Simulation summary

At the ωB97M-V//ωB97X-D3(BJ) level, the gas-phase dissociation SiCpF2 → SiCpF + F (remark: not checked against measurements) shows a BDE(0 K) of 4.13 eV.
According to DFT-r2SCAN, interstitial H in amorphous In-Ga-Zn oxide (In:Ga:Zn = 1:2:1) (charge -1, as a hydroxyl whose O is bonded to Zn at 1.93 Å, Zn at 2.02 Å, with the next O 2.52 Å from H) (remark: a learned potential made the glass; this method's wavenumbers just missed their lab check) has a calculated harmonic O-H stretch frequency of 3714 1/cm, a R_O-H of 0.967 Å and a Bader charge of H of 0.55 e.